Computed values

Task: estimate the PBEsol on HSE06 geometries result for Fe replacing Si in 4H-SiC (P6<sub>3</sub>mc) (4H polytype, charge -1, spin 5/2, on the hexagonal site of Si, about C3v symmetry, nucleus: C with 4 Si at 1.87 to 1.89 Å, 4.77 Å from the atom with the most spin, mean of 6 alike).
Answer: isotropic HFCC for ¹³C 2.29 MHz, ¹³C anisotropic hyperfine parameter b (A∥ = a + 2b) 0.56 MHz and Voronoi spin population of the atom 0.020 electrons